r²SCAN+SOC gives AlB2-type BaGa2 (P6/mmm) a DOS near EF (about ±0.4 eV) of 0.520 states/eV per atom.
TM gives a Pb_Al center in Al3 La2 Pt1 (R-3m) (1-in-12 replacement) a DOS near EF (about ±0.4 eV) of 0.604 states/eV per atom.
r²SCAN+SOC predicts that a Co_Ni center in Al3 Hf3 Ni2 Pd1 (P-62m) (with 16.7% cobalt) has a DOS near EF (about ±0.4 eV) of 0.399 states/eV per atom.
r²SCAN+SOC predicts that a Cl_Te center (5-fold site) in Sc3 Te4 (Cmmm) (1-in-16 replacement) has a DOS near EF (about ±0.4 eV) of 0.451 states/eV per atom.